Computed values

Compound, Case, Method, Remark, "Change in apparent activation energy relative to the clean surface, both measured from the gas phase [eV]"
reaction Mo(C6H6)2* → Mo(cyclo[CCHCHCHCHCH])(C6H6)* + H* on Mo(110) precovered with 9.1 NH per nm², A = 1.75 nm², RPBE//rev-vdW-DF2, "the barrier may be too high, as the path starts above the reactants' lowest state; the layer rearranges into a higher form than its reference, and a lower one may exist", 1.21